1. MgZnCl4 (P2/m): PBE+D3 theoretical width of the largest electronic gap close to EF 4.370 eV, theoretical gap between the highest occupied and lowest unoccupied levels 4.370 eV
2. ordered Sc0.25Al0.75N (P3m1, no. 156), Cd atom occupying an Al lattice site (CdAl) (site 1 of 3), sublattice concentration 1/12: PBEsol theoretical width of the largest electronic gap close to EF 2.352 eV, theoretical gap between the highest occupied and lowest unoccupied levels 0.000 eV